Relaxed structures from a DFT study of Cr on Ge's site in Ge (Fd-3m); at the measured lattice

They can include metastable forms, forms that only their symmetry keeps from distorting, and reference structures, such as a clean host or a free molecule. Many lattices were held, and may come from another functional. Learned potentials proposed many of the starting structures, and made any amorphous part.

A supercell with the defect (1 Cr and 215 Ge atoms, charge -1, net moment 3 μB), relaxed in HSE06:
216
Lattice="-16.9712 0.0001 0 -0.0001 16.9732 0 0 0 -16.9735" pbc="T T T"
Ge -16.267 0.704 -16.269
Ge -10.604 0.711 -16.266
Ge -4.949 0.704 -16.264
Ge -13.441 3.541 -16.266
Ge -7.79 3.524 -16.261
Ge -2.123 3.541 -16.265
Ge -4.983 6.332 -16.261
Ge -16.278 6.385 -16.263
Ge -10.611 6.366 -16.264
Ge -13.445 9.195 -16.268
Ge -7.774 9.192 -16.265
Ge -16.253 12.035 -16.342
Ge -10.611 12.02 -16.269
Ge -4.932 12.009 -16.263
Ge -7.774 14.846 -16.265
Ge -2.12 14.842 -16.267
Ge -13.417 14.87 -16.272
Ge -2.183 9.137 -16.205
Ge -12.027 2.122 -14.855
Ge -6.368 2.115 -14.851
Ge -0.707 2.123 -14.855
Ge -9.199 4.947 -14.851
Ge -14.857 4.959 -14.858
Ge -12.026 7.784 -14.856
Ge -14.869 10.626 -14.876
Ge -9.192 10.608 -14.855
Ge -12.026 13.437 -14.858
Ge -6.357 13.43 -14.857
Ge -0.691 13.418 -14.875
Ge -14.851 16.261 -14.858
Ge -9.193 16.261 -14.855
Ge -3.532 16.261 -14.856
Ge -3.54 4.948 -14.847
Ge -0.752 7.75 -14.819
Ge -6.368 7.775 -14.847
Ge -3.57 10.565 -14.817
Ge -16.276 9.192 -13.455
Ge -2.124 12.01 -13.455
Ge -13.442 0.704 -13.44
Ge -7.781 0.699 -13.436
Ge -2.124 0.704 -13.439
Ge -16.269 3.54 -13.438
Ge -10.615 3.534 -13.436
Ge -4.953 3.528 -13.435
Ge -2.126 6.332 -13.404
Ge -13.443 6.368 -13.44
Ge -7.787 6.362 -13.435
Ge -10.611 9.192 -13.439
Ge -4.985 9.188 -13.402
Ge -13.441 12.018 -13.441
Ge -7.776 12.018 -13.437
Ge -16.269 14.846 -13.441
Ge -10.61 14.846 -13.44
Ge -4.947 14.845 -13.44
Ge -14.852 2.124 -12.029
Ge -9.194 2.12 -12.025
Ge -3.537 2.115 -12.02
Ge -6.366 4.949 -12.021
Ge -0.711 4.931 -12.003
Ge -12.028 4.953 -12.026
Ge -14.857 7.785 -12.031
Ge -9.199 7.778 -12.02
Ge -3.541 7.774 -12.019
Ge -12.024 10.608 -12.029
Ge -6.385 10.605 -12.002
Ge -0.708 10.607 -12.032
Ge -14.852 13.435 -12.03
Ge -9.19 13.435 -12.029
Ge -3.531 13.43 -12.031
Ge -12.022 16.266 -12.029
Ge -6.362 16.259 -12.026
Ge -0.707 16.264 -12.029
Ge -16.265 0.708 -10.612
Ge -10.61 0.705 -10.609
Ge -4.952 0.699 -10.606
Ge -13.441 3.536 -10.609
Ge -7.782 3.533 -10.606
Ge -2.127 3.524 -10.597
Ge -16.269 6.365 -10.612
Ge -10.615 6.363 -10.606
Ge -4.953 6.362 -10.6
Ge -13.441 9.192 -10.613
Ge -7.79 9.188 -10.596
Ge -2.123 9.192 -10.613
Ge -16.268 12.019 -10.613
Ge -10.607 12.022 -10.612
Ge -4.95 12.018 -10.612
Ge -13.438 14.85 -10.616
Ge -7.778 14.846 -10.609
Ge -2.123 14.846 -10.613
Ge -12.022 2.125 -9.197
Ge -6.362 2.121 -9.193
Ge -0.709 2.117 -9.19
Ge -3.537 4.947 -9.187
Ge -14.852 4.957 -9.197
Ge -9.194 4.953 -9.193
Ge -12.026 7.783 -9.194
Ge -6.367 7.778 -9.187
Ge -0.707 7.782 -9.196
Ge -14.85 10.61 -9.198
Ge -9.197 10.607 -9.19
Ge -3.533 10.608 -9.195
Ge -12.019 13.44 -9.202
Ge -6.358 13.435 -9.196
Ge -0.705 13.437 -9.198
Ge -14.847 16.268 -9.202
Ge -9.19 16.265 -9.197
Ge -3.532 16.261 -9.194
Ge -13.437 0.708 -7.781
Ge -7.778 0.705 -7.777
Ge -2.122 0.711 -7.783
Ge -16.265 3.539 -7.78
Ge -10.609 3.537 -7.777
Ge -4.952 3.533 -7.771
Ge -13.442 6.367 -7.777
Ge -7.781 6.363 -7.771
Ge -2.124 6.366 -7.776
Ge -16.266 9.196 -7.777
Ge -10.603 9.194 -7.784
Ge -4.949 9.192 -7.776
Ge -13.432 12.025 -7.786
Ge -7.775 12.021 -7.78
Ge -2.119 12.02 -7.776
Ge -4.947 14.846 -7.776
Ge -16.262 14.855 -7.786
Ge -10.606 14.85 -7.781
Ge -14.847 2.13 -6.368
Ge -9.19 2.124 -6.364
Ge -3.532 2.122 -6.36
Ge -12.021 4.957 -6.365
Ge -6.362 4.953 -6.358
Ge -0.707 4.957 -6.362
Ge -14.85 7.785 -6.36
Ge -9.193 7.783 -6.361
Ge -3.532 7.784 -6.361
Ge -12.009 10.614 -6.377
Ge -6.359 10.608 -6.362
Ge -0.704 10.611 -6.359
Ge -14.848 13.44 -6.373
Ge -9.185 13.44 -6.368
Ge -3.53 13.437 -6.36
Ge -12.019 16.269 -6.368
Ge -6.358 16.266 -6.364
Ge -0.701 16.277 -6.376
Ge -16.262 0.714 -4.954
Ge -13.416 9.2 -4.97
Ge -16.258 12.029 -4.951
Ge -10.601 12.025 -4.954
Ge -13.434 14.853 -4.952
Ge -2.115 14.87 -4.969
Ge -10.606 0.708 -4.95
Ge -4.947 0.704 -4.945
Ge -13.438 3.543 -4.949
Ge -7.778 3.536 -4.945
Ge -2.123 3.541 -4.945
Ge -16.269 6.37 -4.944
Ge -10.61 6.367 -4.944
Ge -4.947 6.368 -4.944
Ge -7.774 9.192 -4.945
Ge -2.12 9.195 -4.941
Ge -4.946 12.018 -4.945
Ge -7.771 14.85 -4.949
Ge -14.821 10.608 -3.565
Ge -0.708 13.462 -3.561
Ge -12.019 2.13 -3.539
Ge -6.358 2.124 -3.534
Ge -0.705 2.125 -3.536
Ge -14.852 4.958 -3.534
Ge -9.19 4.956 -3.534
Ge -3.53 4.959 -3.529
Ge -12.026 7.786 -3.536
Ge -6.357 7.784 -3.53
Ge -0.689 7.806 -3.516
Ge -9.189 10.61 -3.536
Ge -3.512 10.626 -3.517
Ge -12.013 13.44 -3.539
Ge -6.357 13.435 -3.534
Ge -14.847 16.274 -3.539
Ge -9.185 16.269 -3.539
Ge -3.53 16.261 -3.535
Ge -13.432 0.714 -2.124
Ge -7.775 0.707 -2.12
Ge -2.118 0.704 -2.119
Ge -16.268 3.541 -2.118
Ge -10.607 3.539 -2.12
Ge -4.95 3.54 -2.117
Ge -13.442 6.369 -2.118
Ge -7.775 6.365 -2.117
Ge -2.124 6.384 -2.109
Ge -10.61 9.196 -2.119
Ge -4.932 9.191 -2.11
Ge -16.251 9.276 -2.134
Ge -13.436 12.029 -2.128
Ge -7.774 12.019 -2.118
Ge -2.043 12.031 -2.13
Ge -4.945 14.845 -2.117
Ge -16.258 14.852 -2.128
Ge -10.601 14.855 -2.124
Ge -14.85 2.125 -0.709
Ge -9.197 2.117 -0.706
Ge -3.533 2.123 -0.707
Ge -6.384 4.931 -0.703
Ge -12.024 4.957 -0.708
Ge -0.708 4.96 -0.706
Ge -3.567 7.749 -0.663
Ge -14.87 7.805 -0.725
Ge -9.191 7.782 -0.707
Ge -12.027 10.611 -0.711
Ge -6.355 10.607 -0.706
Ge -9.189 13.437 -0.709
Ge -3.511 13.417 -0.723
Ge -14.823 13.463 -0.706
Ge -12.01 16.278 -0.713
Ge -6.358 16.263 -0.707
Ge -0.704 16.26 -0.71
Cr -0.763 10.549 -0.647
